First-principles data

## MgSi (space group P21/m, no. 11), dilute Sc solute
DFT-r2SCAN results
Mg-site substitutional solution enthalpy of Sc: -1.62 eV
E_sol(Sc_Mg) at the solubility limit: 0.12 eV
volume change per Sc atom substituting for Mg: -2.0 Å³